Crystal, Symmetry, Functional, r2SCAN-calculated ε_inf
LaCu3Te3, "R-3, rhombohedral", DFT (r2SCAN), 11.58
Li2HfS3, "Immm, orthorhombic", DFT (r2SCAN), 6.78
In2Al5P7, P3, DFT (r2SCAN), 7.94
BiMg2GaS5, "P3m1, trigonal", DFT (r2SCAN), 6.41
yttrium niobate (YNbO4), "P2/c, monoclinic", DFT (r2SCAN), 4.55
Ga2Al4O9, "C2/m, monoclinic", DFT (r2SCAN), 3.22
AgBiS2, R-3m, DFT (r2SCAN), 14.08
Cs2LiAlF6, "Fm-3m, cubic", DFT (r2SCAN), 2.28
Cu2BeTiS4, "P-42m, tetragonal", DFT (r2SCAN), 8.75
vacancy-ordered double perovskite cesium tin(IV) bromide, -, DFT (r2SCAN), 3.37
AlB4O6N, P63mc, DFT (r2SCAN), 3.00
Ir2MoO6, "P312, trigonal", DFT (r2SCAN), 17.35